compound, case, method, remark, IR intensity per cell from the dynamic dipole normal to the surface [km/mol]
(101)-oriented alpha-cristobalite SiO2 with 4.9 Q3 Si-OH surface sites per nm², "band of the torsion of OH bonded to Si (one mode per cell) at the reacting site after the step O-HfCl3* + NH3 → O-HfCl2(NH2)* + HCl (earlier: HfCl4 binds at O-H and loses Cl as HCl), cell covering 1.6 square nanometres", r2SCAN+rVV10, not checked against measurements; the product may have lower forms, 0.2